r2SCAN0 gives As1 Ga6 P3 Sb2 (space group P3m1, No. 156) a calculated Eg^dir of 1.199 eV.
DFT-HSE06 gives AgGaSeTe (space group Cc) (at 3 GPa) a unit-cell parameter a of 8.634 Å, a lattice constant b of 8.635 Å, a unit-cell edge length c of 7.031 Å, a mass density of 6.030 g/cm³, a mean NN distance of 2.502 Å and a shortest bond length from Ga to its first coordination sphere of 2.406 Å.